- As2NRu2Sr2 (space group No. 12): r²SCAN states at the Fermi level 0.45 per eV per atom
- alpha-Mn-type Re24Sc5: r²SCAN states at the Fermi level 0.46 per eV per atom